formula & symmetry & system & functional & remark & result \\
\hline
TaFe₄Al₃(110) surface & P4/mmm, tetragonal & thickness t = 10.3 Å & PBEsol & - & net moment 0.4 μB/atom \\
In₃AlN₃As & P3m1, trigonal & neutral N vacancy (site 3 of 3), 32-atom simulation cell & PBEsol & - & density of states within about 0.4 eV of the Fermi level 0.132 states/eV per atom \\
MgCu₂SbS₄ & I4̄2m, tetragonal & neutral Mg vacancy, 32-atom simulation cell & PBEsol & - & density of states within about 0.4 eV of the Fermi level 0.277 states/eV per atom \\
FrRbSb₃ & Fmmm, orthorhombic & Sn substitutional on Sb (site 1 of 2), 1 out of 18 & AM05 & doubtful: the moment doesn't fit the electron count, so bands are partly filled on this k-mesh & net spin moment of the cell 0.736 μB; largest spin moment on one atom 0.108 μB \\
Cs₂Ga₂As₂O & C2/m, monoclinic & - & r2SCAN & - & theoretical smallest direct gap 1.424 eV \\
Rb₂LiCrBr₆ & P3̄m1, trigonal & Na substitutional on Rb, 1 out of 6 & r2SCAN & - & lattice constant a 7.380 Å; lattice constant c 6.417 Å; mean distance from the doped site to its 9 nearest neighbours 3.507 Å; change in volume per atom -0.299 % \\
Sr₄Pb₄S₄TeSe₃ & R3m, rhombohedral & - & PBEsol & - & energy of mixing from SrPbSSe and SrPbSTe in the R3m structure 9.376 meV/atom; hole mass (harmonic mean over directions) 0.355 m_e \\
HfAgGe2 & P4/nmm & (100) surface, 3.8 Å film & rev-vdW-DF2 & doubtful: it includes the strain energy of another functional's geometry & surface energy 1.5 J/m2 \\
TaWN₂ & Pc, monoclinic & - & HSE06 & - & theoretical band gap 0.0 eV \\
rock-salt chromium nitride & Fm3̄m, cubic & Ga substitutional on Cr, 1 out of 16 & optB86b-vdW & not the ground state; doubtful & net spin moment of the cell 29.62 μB \\
AuBiO₂ & - & thin (001)-oriented layer, film thickness ~12 Å, plane indexed on the ordered lattice, Sb replacing the outermost Bi atoms & PBEsol+D3(BJ) & - & theoretical band gap 1.4 eV \\
KGaSb₄ & Pnma, orthorhombic & Si substitutional on Ga, 1 out of 8 & SOGGA & doubtful: it includes the strain energy of another functional's geometry & substitution energy 0.5 eV \\
BaCo₂P₄ & I4/mmm, tetragonal & Fe substitutional on Co, 1 out of 8 & OFR2 & - & density of states within about 0.4 eV of the Fermi level 0.612 states/eV per atom \\
Rb₃KZn₂Pb₂ & Pm, monoclinic & - & PBEsol & - & theoretical band gap 0.2 eV \\
LaAu₃Al₃ & - & thin (100)-oriented layer, film thickness ~9 Å, plane indexed on the ordered lattice, Tl replacing the outermost Al atoms & PBEsol & - & mean distance to the nearest neighbour 2.666 Å; height between the outermost atoms 7.920 Å; distance from a replaced site to the nearest atom of the rest of the film 2.795 Å \\
UIrGa₅ & P4/mmm, tetragonal & neutral Ir vacancy, 28-atom supercell, elemental reference states & PBEsol & doubtful: the cells may be in different spin or electronic states, so their differences needn't come from the stated change & defect formation energy 2.6 eV \\
Hf₂AlGe₄ & P4̄m2, tetragonal & Zr substitutional on Hf, 1 out of 8 & PBEsol & - & substitution energy -0.4 eV \\
LaYBi₂ & R3̄m, rhombohedral & Ge substitutional on Bi, 1 out of 14 & r2SCAN & - & density of states within about 0.4 eV of the Fermi level 0.239 states/eV per atom \\
AgCuZn₂ & I4̄m2, tetragonal & neutral Cu on the Ag site, 36-atom supercell, elemental reference states & r2SCAN+D4 & - & defect formation energy -0.2 eV \\
YRh₃Sn₂ & P6mm, hexagonal & neutral Rh vacancy, 36-atom simulation cell & r2SCAN & - & mean outward shift of the defect site's first shell of neighbours -0.033 Å; largest shift of a host atom 0.093 Å \\
Pb2SeTe & Imma & - & HSE06 & doubtful: it includes the strain energy of another functional's geometry & energy of formation -0.5 eV/atom \\
Rb2LiAlH6 & P-3m1 & - & HSE06 & - & theoretical widest gap near the Fermi level 3.515 eV; theoretical gap between filled and empty levels 3.515 eV \\
UCdO₄ & Cmmm, orthorhombic & neutral Cd vacancy, 24-atom supercell, elemental reference states & mBEEF & doubtful: it includes the strain energy of another functional's geometry & defect formation energy 5.5 eV \\
Cs₂NpBr₆(111) surface & Fm3̄m, cubic & thickness t = 19.0 Å & HISS & - & ionization energy 7.6 eV \\
Cu3Au-type Pt₃Sn & - & Si substitutional on Sn, 1 out of 8 & r2SCAN & - & lattice constant a 4.008 Å; mean distance from the doped site to its 12 nearest neighbours 2.778 Å; change in volume per atom -1.252 % \\
Ti₄MoC₄N & R3̄m, rhombohedral & S substitutional on N, 1 out of 4 & BLYP & - & density of states within about 0.4 eV of the Fermi level 0.397 states/eV per atom \\
Au₇Cu₂(101̄0) surface & P6̄2m, hexagonal & thickness t = 20.0 Å & r2SCAN & - & density of states within about 0.2 eV of the Fermi level 0.260 states/eV per atom \\
Sr₂Ag(101) surface & I4/mcm, tetragonal & thickness t = 13.2 Å & v2-sregTM & - & work function 2.6 eV \\
HfTiTe₄ & P2/m, monoclinic & two-dimensional (2D) nanosheet, 2L & optB86b-vdW & - & theoretical band gap 0.0 eV \\
Ti₆Co₅Cu(001) surface & Immm, orthorhombic & thickness t = 18.8 Å & r2SCAN & doubtful & surface energy 2.2 J/m2 \\
Fe₂PtNiN & P4/mmm, tetragonal & Ru substitutional on Fe, 1 out of 12 & vdW-DF & - & density of states within about 0.4 eV of the Fermi level 0.903 states/eV per atom; spin polarisation near the Fermi level -48.27 %; net spin moment of the cell 35.18 μB; largest spin moment on one atom 2.714 μB \\
Zn2In2O5 & R3m & - & N12 & doubtful & hole mass (harmonic mean over directions) 2.640 m_e \\